| Crystal | Symmetry | System | Theory | Remark | Result |
|---|---|---|---|---|---|
| amorphous Al2O3 capped with amorphous ZrO2 | - | Zr atom (bonded to 6 O at 1.94 to 2.37 Å; 2.1 Å from the defect's centre; 0.4 Å into the amorphous ZrO2 from the interface) at an O vacancy (charge +2; 0.5 Å into the amorphous Al2O3 from the interface) in a stack | r2SCAN ΔSCF on HSE06 geometries | atoms' shifts narrowly missed their lab check; one small model of the interface; includes a wider rearrangement of the stack; not converged with the cell's size | core-level Zr 3d binding-energy shift (relative to the mean line inside the amorphous ZrO2 without the defect) 0.79 eV |
| orthorhombic Hf0.5Zr0.5O2(100) film on an amorphous SiO2 substrate | - | Zr atom (bonded to 6 O at 2.05 to 2.26 Å and 1 Si at 2.83 Å; 4.0 Å from the defect's centre; 1.4 Å into the orthorhombic Hf0.5Zr0.5O2 from the interface) at an O vacancy with added H (charge -1; 0.3 Å into the amorphous SiO2 from the interface) in a stack | r2SCAN ΔSCF on HSE06 geometries | atoms' shifts narrowly missed their lab check; one small model of the interface; the alloy is an ordered stand-in; atoms move off their sites | core-level Zr 3d binding-energy shift (relative to the same atom without the defect) -0.72 eV |
| ordered Hf0.5Zr0.5O2 | Pc, No. 7 | C-Ti pair (CO–TiHf), polar orthorhombic phase, Hf and Zr in alternate (001) planes, charge -2, on the O site with 2 Hf at 2.12 to 2.24 Å and 2 Zr at 2.15 to 2.26 Å, atom: Zr with 6 O at 2.09 to 2.27 Å and 1 C at 2.16 Å, 2.2 Å from the defect | HSE06 ΔSCF on r2SCAN geometries | such values missed their lab check, which had only other elements | core-level Zr 3d binding-energy shift (relative to the perfect crystal) -1.43 eV |
| monoclinic zirconium oxide | P21/c, No. 14 | Te on the O site (TeO), charge +2, on the O site with 3 Zr at 2.05 to 2.16 Å, atom: Zr with 6 O at 2.03 to 2.29 Å and 1 Te at 2.63 Å, 2.5 Å from the defect | r2SCAN ΔSCF | such values missed their lab check, which had only other elements; less sure, as charge may have moved towards the hole | core-level Zr 3d binding-energy shift (relative to the perfect crystal) -0.28 eV; final-state (screening) part of the Zr 3d shift (relative to the perfect crystal) -0.38 eV |